MACE-MPA-0 (machine-learned potential) predicts that Ti5Ge3O (P63/mcm) has a formation energy from the elements of -1.17 eV atom⁻¹.
rev-vdW-DF2 predicts that V2ZrHfN4 (P3m1, trigonal) has a net spin moment of 0.10 μ_B/atom.
PET-MAD-S 1.6 (machine-learned potential) gives Sn3Pb2HgTe5Se (Cm, monoclinic) a volume of 32.1 Å³/atom.
r2SCAN meta-GGA gives Al8PAs4Sb3 (R3m) a formation energy from the elements of -0.45 eV atom⁻¹.